First-principles data

slab model of the orthorhombic Pca21 HfO₂ (011) surface (free-standing, 8 cation layers), 37 Å² surface cell with 1 × (3 O removed, 2 N substituted in) on each side, polar along [001]
functional: r2SCAN+rVV10
remark: not checked against measurements
bulk-referenced out-of-plane strain between cation planes 7 and 8 (labeled from the face with positive bound polarization charge): -8.5 %